Calculated properties

Zr36Cd15In3N19 (P-6m2), neutral N vacancy / r2SCAN / vacancy-induced change in total magnetic moment: 0.00 Bohr magnetons
monoclinic LiZn7Mo8O32 (C2), neutral V_O defect / r2SCAN / vacancy-induced change in total magnetic moment: 0.00 Bohr magnetons